DFT results

InGaZnO4 (amorphous, 6.9 surface OH per nm²), F atom (bonded to Ga and Zn of the surface) of reacted F2 (split into F (on Ga and Zn) and F (on Ga)), 0.86 nm⁻² coverage
functional: PBEsol ΔSCF on r2SCAN+rVV10 geometries
remark: its lab check passed, but had no case like this; one small patch, and a learned potential made the glass; the surface is metastable, as it has a lower form; other products may be lower
core-level F 1s binding energy (from the vacuum level of the adsorbate-free surface, calibrated to one measured line): 688.65 eV

hydroxyl-covered (0001) face of alpha-Al2O3 bearing 15.3 bridged OH groups per square nanometre, F atom (bonded to Hf; accepting an H bond from O; one of 3 alike) of intact adsorbed HfF4, 0.73 nm⁻² coverage
functional: HSE06 ΔSCF on r2SCAN+rVV10 geometries
remark: its lab check passed, but had no case like this
core-level F 1s binding energy (from the vacuum level of the adsorbate-free surface, calibrated to one measured line): 688.13 eV

adsorbate-free Ir (111) facet, F atom (bonded to S; F-S 1.57 Å; one of 2 alike) of intact adsorbed SF4, 0.98 nm⁻² coverage
functional: RPBE ΔSCF on r2SCAN+rVV10 geometries
remark: its lab check passed, but had no case like this; at best metastable, as a reacted form is lower
core-level F 1s binding energy (from the Fermi level, calibrated to one measured line): 686.25 eV

bare (100) face of MgO, F atom (bonded to W; one of 2 alike) of intact adsorbed WF6, 0.71 nm⁻² coverage
functional: PBEsol ΔSCF on r2SCAN+rVV10 geometries
remark: its lab check passed, but had no case like this; a bond of the surface opens; less sure, as electrons probably drifted into a level that the hole pulls down
core-level F 1s binding energy (from the vacuum level of the adsorbate-free surface, calibrated to one measured line): 689.70 eV